Computed values

Compound	Symmetry	System	Functional	Remark	Result
PbCdOCl₂	P2₁/c	(010) surface plane, 18.1 Å thick film	HSE06	-	mean nearest-neighbour distance 2.352 Å; slab thickness between the outermost nuclei 18.22 Å; minimum nearest-neighbour distance 2.211 Å
La₂GeI₂	P3̄m1	two-dimensional structure, 2 ML	r2SCAN+D3(BJ)	-	mean nearest-neighbour distance 3.172 Å; thickness d from the bottommost to the topmost atom 18.37 Å; mean interlayer spacing ⟨d⟩ 10.89 Å
Pt₄ZnAl₃	I4/mmm	(100) surface plane, 6.0 Å thick film	r2SCAN	-	mean nearest-neighbour distance 2.536 Å; slab thickness between the outermost nuclei 4.727 Å; minimum nearest-neighbour distance 2.465 Å
SmFeO₃ (samarium ferrite)	Pnma	(100) surface plane, 10.6 Å thick film	PBEsol	doubtful	mean nearest-neighbour distance 1.964 Å; slab thickness between the outermost nuclei 9.900 Å; minimum nearest-neighbour distance 1.787 Å
ZnTiO₃ (zinc metatitanate)	Cmc2₁	(010) surface plane, 6.8 Å thick film	HSE06	-	mean nearest-neighbour distance 1.888 Å; slab thickness between the outermost nuclei 5.064 Å; minimum nearest-neighbour distance 1.854 Å
Nb₂TiC₃	C2/m	(010) surface plane, 4.7 Å thick film	r2SCAN	-	mean nearest-neighbour distance 2.153 Å; slab thickness between the outermost nuclei 3.149 Å; minimum nearest-neighbour distance 2.072 Å
Pt₂Sn	I4/mmm	(100) surface plane, 5.9 Å thick film	r2SCAN	-	mean nearest-neighbour distance 2.628 Å; slab thickness between the outermost nuclei 4.383 Å; minimum nearest-neighbour distance 2.595 Å
CoCuInBi	Pmc2₁	(010) surface plane, 16.4 Å thick film	PBEsol	-	mean nearest-neighbour distance 2.581 Å; slab thickness between the outermost nuclei 15.21 Å; minimum nearest-neighbour distance 2.469 Å
Pd₃NiSb₈	R3̄	(0001) surface plane, 7.4 Å thick film	r2SCAN	-	mean nearest-neighbour distance 2.656 Å; slab thickness between the outermost nuclei 6.699 Å; minimum nearest-neighbour distance 2.542 Å
Nb₄GaC₂P	P6̄m2	(112̄0) surface plane, 6.4 Å thick film	r2SCAN	-	mean nearest-neighbour distance 2.219 Å; slab thickness between the outermost nuclei 5.480 Å; minimum nearest-neighbour distance 2.072 Å
Ba3WO6	C2/m	(010) surface, 6.1 Å film	HSE06	-	mean nearest-neighbour distance 2.101 Å; slab thickness between the outermost nuclei 4.819 Å; minimum nearest-neighbour distance 1.799 Å
La2CrGa6	Fm-3m	(110) surface, 9.4 Å film	r2SCAN	not the ground state	mean nearest-neighbour distance 2.717 Å; slab thickness between the outermost nuclei 8.974 Å; minimum nearest-neighbour distance 2.547 Å